First-principles data

Task: estimate the RPBE on r²SCAN geometries result for one impact of a neutral 5 eV F atom on uncovered TiN(100) substrate (incident along the normal, aimed at a point 0.1 Å from the highest Ti atom, on a line that passes 0.10 Å from Ti 0.2 Å below the top and 0.10 Å from N 2.2 Å below the top, slab at 0 K, at the moment of the greatest force on the projectile) (remark: not checked against measurements; one trajectory, not a mean).
Answer: PE vs. resting slab + distant projectile 4.60 eV